{"compound": "BeCdZn₂S₄", "space_group": "R3m", "method": "r2SCAN", "calculated largest eigenvalue gap in the neighborhood of the Fermi level [eV]": 2.258, "calculated electronic gap between occupied and empty levels [eV]": 2.258}
{"compound": "RbLaSe2", "space_group": "R-3m", "system": "Br substituting for Se, 3.12% Br", "method": "r2SCAN", "calculated largest eigenvalue gap in the neighborhood of the Fermi level [eV]": 2.631, "calculated electronic gap between occupied and empty levels [eV]": 0.000}